B3LYP-D4/C-PCM run on third transition state in the aqueous cleavage of the Ge-Ge bond of Ge(GeH3)(OH)2-GeH3 (a cluster model of germanium) by water (helped by F⁻), 3 further explicit waters, etchant at 1 mol/L, direct path with no adduct; at this point: H transfer finished: distance between the central Ge and the leaving Ge = 4.226 Å, imaginary-mode frequency νi (magnitude) = 801 cm-1
B3LYP-D4/C-PCM run on fourth transition state in the aqueous cleavage of the Ge-Ge bond of GeHF2-GeH3 (a cluster model of germanium) by F⁻, 3 further explicit waters, etchant at 1 mol/L, associative path; at this point: H transfer finished: distance between the central Ge and the leaving Ge = 4.313 Å, imaginary-mode frequency νi (magnitude) = 1110 cm-1
B3LYP-D4/C-PCM run on second intermediate in the aqueous cleavage of the Ge-Ge bond of Ge(GeH3)2F-GeH3 (a cluster model of germanium) by F⁻, 3 further explicit waters, etchant at 1 mol/L, associative path; at this point: with the bond broken and a new group on the center finished: distance between the central Ge and the leaving Ge = 4.180 Å, interatomic distance between Ge and O in the new bond = 2.530 Å, new bond–leaving group bond angle = 87 deg
B3LYP-D4/C-PCM run on the intermediate in the aqueous oxidation of the Ge-Ge bond of GeH(GeH3)(OH)-GeH3 (a cluster model of germanium) by H2O2, 3 further explicit waters, etchant at 1 mol/L, multistep oxidation; at this point: adduct finished: distance between the central Ge and the leaving Ge = 2.439 Å
B3LYP-D4/C-PCM run on the first transition state in the aqueous cleavage of the Ge-Ge bond of GeF3-GeH3 (a cluster model of germanium) by HF, 3 further explicit waters, etchant at 1 mol/L, associative path; at this point: Ge-F forms and H transfer finished: distance between the central Ge and the leaving Ge = 2.449 Å, imaginary-mode frequency νi (magnitude) = 125 cm-1, Ge···F distance for the bond being formed = 2.395 Å, attack angle relative to the bond to the leaving group = 80 deg
B3LYP-D4/C-PCM run on Ge(OH)3-GeH3 dissolved in water, before any attack on the bond shown by the dash finished: distance between the central Ge and the leaving Ge = 2.442 Å
B3LYP-D4/C-PCM run on intermediate in the aqueous cleavage of the Ge-Ge bond of GeH2(OH)-GeH3 (a cluster model of germanium) by water, 3 further explicit waters, in pure water, direct path with no adduct; at this point: with the bond broken and a new group on the center finished: distance between the central Ge and the leaving Ge = 4.237 Å
B3LYP-D4/C-PCM run on transition state in the aqueous oxidation of the Ge-Ge bond of GeH2(GeH3)-GeH3 (a cluster model of germanium) by H2O2 with NH3, 3 further explicit waters, etchant at 1 mol/L, its parts already together, one-step oxidation; at this point: 2 Ge-O bonds form, Ge-Ge breaks and O-O breaks finished: distance between the central Ge and the leaving Ge = 2.584 Å, imaginary-mode frequency νi (magnitude) = 525 cm-1, Ge···O distance for the bond being formed = 2.353 Å, attack angle relative to the bond to the leaving group = 51 deg
B3LYP-D4/C-PCM run on intermediate in the aqueous cleavage of the Ge-Ge bond of GeH(GeH3)2-GeH3 (a cluster model of germanium) by F⁻, 3 further explicit waters, etchant at 1 mol/L, direct path with no adduct; at this point: with the bond broken and a new group on the center finished: distance between the central Ge and the leaving Ge = 3.656 Å, interatomic distance between Ge and F in the new bond = 1.893 Å, new bond–leaving group bond angle = 164 deg
B3LYP-D4/C-PCM run on the first intermediate in the aqueous cleavage of the Ge-Ge bond of Ge(GeH3)F2-GeH3 (a cluster model of germanium) by HF2⁻, 3 further explicit waters, etchant at 1 mol/L, associative path; at this point: adduct finished: distance between the central Ge and the leaving Ge = 2.447 Å
B3LYP-D4/C-PCM run on the second transition state in the aqueous cleavage of the Ge-Ge bond of GeH(GeH3)F-GeH3 (a cluster model of germanium) by HF, 3 further explicit waters, etchant at 1 mol/L, associative path; at this point: Ge-Ge breaks finished: distance between the central Ge and the leaving Ge = 3.348 Å, imaginary-mode frequency νi (magnitude) = 31 cm-1
B3LYP-D4/C-PCM run on the second transition state in the aqueous cleavage of the Ge-Ge bond of GeH(GeH3)(OH)-GeH3 (a cluster model of germanium) by OH⁻, 3 further explicit waters, etchant at 1 mol/L, associative path; at this point: Ge-Ge breaks finished: distance between the central Ge and the leaving Ge = 3.112 Å, imaginary-mode frequency νi (magnitude) = 55 cm-1
B3LYP-D4/C-PCM run on first intermediate in the aqueous cleavage of the Ge-Ge bond of GeH(OH)2-GeH3 (a cluster model of germanium) by OH⁻, 3 further explicit waters, etchant at 1 mol/L, associative path; at this point: adduct finished: distance between the central Ge and the leaving Ge = 2.440 Å
B3LYP-D4/C-PCM run on first transition state in the aqueous cleavage of the Ge-Ge bond of GeH(GeH3)(OH)-GeH3 (a cluster model of germanium) by HF2⁻, 3 further explicit waters, etchant at 1 mol/L, direct path with no adduct; at this point: Ge-F forms and Ge-Ge breaks finished: distance between the central Ge and the leaving Ge = 3.165 Å, imaginary-mode frequency νi (magnitude) = 50 cm-1, Ge···F distance for the bond being formed = 1.864 Å, attack angle relative to the bond to the leaving group = 166 deg
B3LYP-D4/C-PCM run on GeH(SiH3)2-GeH3 dissolved in water, before any attack on the bond shown by the dash finished: distance between the central Ge and the leaving Ge = 2.440 Å
B3LYP-D4/C-PCM run on the seventh transition state in the aqueous oxidation of the Ge-Ge bond of GeF3-GeH3 (a cluster model of germanium) by HO2⁻, 3 further explicit waters, etchant at 1 mol/L, multistep oxidation; at this point: Ge-O forms, O-O breaks and H transfer finished: distance between the central Ge and the leaving Ge = 3.384 Å, imaginary-mode frequency νi (magnitude) = 468 cm-1, Ge···O distance for the bond being formed = 2.119 Å, attack angle relative to the bond to the leaving group = 30 deg